- tetragonal CePdIn5 [P4/mmm, tetragonal]: r²SCAN volume per atom 24.1 Å³ per atom
- hexagonal SrAu6In4 [P-6, hexagonal]: r²SCAN bare conduction-electron plasma energy Ep 5.07 eV, lowest bare plasma energy over all polarisations 4.73 eV, lowest plasmon energy 10.42 eV, −Re(ε)/Im(ε) at a wavelength of 633 nm 1.1, solar absorptance αs (opaque) 25 %, T_vis of a 10 nm film 30 %
- Ba3CaNb2O9 [P-3m1]: r²SCAN Ba 5p orbital occupancy per atom 5.9, occupied Ba 5p band centre relative to the VBM -10.70 eV, Nb 4d orbital occupancy per atom 2.6, occupied Nb 4d band centre relative to the VBM -3.22 eV, O 2p orbital occupancy per atom 5.1, occupied O 2p band centre relative to the VBM -1.74 eV
- orthorhombic ScRu5Ga6 [Immm, orthorhombic]: r²SCAN density of states at the Fermi energy 0.43 per eV per atom
- LaRhAu [P21/c]: r²SCAN La-5d N(EF) per eV per La atom 0.38, La-4f N(EF) per eV per La atom 0.039, Rh-4d N(EF) per eV per Rh atom 0.38, Au-5d N(EF) per eV per Au atom 0.058
- orthorhombic KNa2AuS2 [Pnnm, orthorhombic]: r²SCAN+rVV10 volume per atom 23.5 Å³ per atom
- hexagonal MgInGe [P-62m, hexagonal]: r²SCAN volume per atom 21.6 Å³ per atom
- orthorhombic OsOF4 (osmium oxide tetrafluoride) [P2_12_12_1, orthorhombic]: r²SCAN+rVV10 Os 5d orbital occupancy per atom 4.9, occupied Os 5d band centre relative to the VBM -5.42 eV, O 2p orbital occupancy per atom 4.3, occupied O 2p band centre relative to the VBM -5.02 eV, F 2p orbital occupancy per atom 5.5, occupied F 2p band centre relative to the VBM -4.69 eV
- CaPb2(BO3)2 [C2/m]: HSE06 theoretical direct band gap 3.70 eV, bandgap calculated with spin–orbit coupling (SOC) 3.08 eV, theoretical smallest same-k valence-to-conduction gap with SOC 3.42 eV
- GdS [Fm-3m]: r²SCAN imaginary part of the dielectric constant due to interband transitions at 0.5 eV 16, imaginary part of the dielectric constant due to interband transitions at 0.75 eV 18, imaginary part of the dielectric constant due to interband transitions at 1 eV 31, imaginary part of the dielectric constant due to interband transitions at 1.25 eV 15, imaginary part of the dielectric constant due to interband transitions at 1.5 eV 15, imaginary part of the dielectric constant due to interband transitions at 2 eV 4.6
- tetragonal Ba2Pd3ZnSn4 [P-4m2, tetragonal]: r²SCAN mass density 7.64 g cm⁻³
- MgFe2B4 [Immm]: r²SCAN density of states at the Fermi energy 0.25 per eV per atom
- C17H16N2O3 [P-1]: r²SCAN + SOC valence-band spin-splitting energy 0.00 meV, linear spin-splitting coefficient for holes 0.00 eV Å, spin-orbit-induced spin splitting in the conduction band 0.00 meV, conduction band spin splitting parameter αc 0.00 eV Å
- monoclinic Sr3CaPu2N6 [C2/m, monoclinic]: HSE06 theoretical direct band gap 1.56 eV
- tetragonal SrScAg2 [P4/mmm, tetragonal]: r²SCAN ε1 at 633 nm -0.94, imaginary part of the relative permittivity at 633 nm 8.8
- YbB2 [P6/mmm]: r²SCAN width of the energy range where the principal components of Re ε differ in sign 0.00 eV, interband ε2 averaged over 800–2500 nm 28
- monoclinic Pt8Cu2Sn [C2/m, monoclinic]: r²SCAN density of states at the Fermi energy 0.75 per eV per atom
- orthorhombic La4Ir3Cu [Pmm2, orthorhombic]: r²SCAN shear modulus μ 20.2 GPa, modulus of elasticity in tension 56.0 GPa, Poisson coefficient 0.39, mass density 10.3 g cm⁻³, bulk modulus −V(∂P/∂V) 81.1 GPa, universal anisotropy index A^U 0.87
- Mn2Cu2Al3 [Cmmm]: r²SCAN ρλ figure of merit along the worst transport axis 32.3 ×10⁻¹⁶ Ω m²
- Ba3Tm2ReO9 [P-3m1]: r²SCAN unscreened plasma frequency 0.39 eV, RMS Fermi velocity 0.91 ×10⁵ m/s, electrical resistivity times electron MFP 320 ×10⁻¹⁶ Ω m², ħω_p,min 0.27 eV, ωp,max 0.44 eV, resistivity–mean free path product along the best axis 264 ×10⁻¹⁶ Ω m²
- cubic Ca2InSn [Fm-3m, cubic]: r²SCAN average Bader volume of Ca 15.4 Å³, average Bader volume of In 38.8 Å³, average Bader volume of Sn 43.9 Å³
- Ag4ZrSe4 [I-42m]: r²SCAN+rVV10 energy separation between the two highest valence bands 0.02 eV
- rhombohedral Ca2RhP [R3m, rhombohedral]: r²SCAN+rVV10 imaginary part of the dielectric constant due to interband transitions at 0.5 eV 27, imaginary part of the dielectric constant due to interband transitions at 0.75 eV 41, imaginary part of the dielectric constant due to interband transitions at 1 eV 26, imaginary part of the dielectric constant due to interband transitions at 1.25 eV 16, imaginary part of the dielectric constant due to interband transitions at 1.5 eV 5.2, imaginary part of the dielectric constant due to interband transitions at 2 eV 4.4
- Sr2LaNbO6 [P21/c]: r²SCAN C44 61.3 GPa, C55 51.5 GPa, C66 66.2 GPa, C15 -3.2 GPa, C25 15.4 GPa, C35 -15.5 GPa